Computed values

* AuCs2Br7 (I4/mmm): r²SCAN+rVV10 theoretical Eg (direct) 1.38 eV, theoretical Eg^SOC 1.27 eV
* YSiBO5 (P3_121): HSE theoretical Eg (direct) 6.74 eV, theoretical Eg^SOC 6.74 eV
* Al2Ba2O5 (Imma): HSE theoretical Eg (direct) 4.17 eV, theoretical Eg^SOC 4.17 eV
* PuZnO4 (Pnc2): r²SCAN theoretical Eg (direct) 0.68 eV, theoretical Eg^SOC 0.62 eV
* BaLi2Cs2Br6 (C2/m): HSE theoretical Eg (direct) 5.50 eV, theoretical Eg^SOC 5.45 eV
* FeSm2LiO6 (R-3): HSE (remark: 4f levels left out) theoretical Eg (direct) 2.70 eV
* C14H15FO3S (P-1): HSE theoretical Eg (direct) 4.40 eV, theoretical Eg^SOC 4.36 eV
* CoK2FrO2 (I4/mmm): HSE theoretical Eg (direct) 2.49 eV, theoretical Eg^SOC 2.47 eV
* C26H30O19 (C2): HSE theoretical Eg (direct) 3.76 eV, theoretical Eg^SOC 3.72 eV
* SrZnUO5 (C2/c): HSE theoretical Eg (direct) 3.70 eV, theoretical Eg^SOC 3.39 eV, theoretical smallest direct gap including spin–orbit coupling (SOC) 3.39 eV
* LiAgGaBr5 (C2/c): r²SCAN+rVV10 theoretical Eg (direct) 3.11 eV
* V3K5O10 (P4_12_12): r²SCAN theoretical Eg (direct) 3.46 eV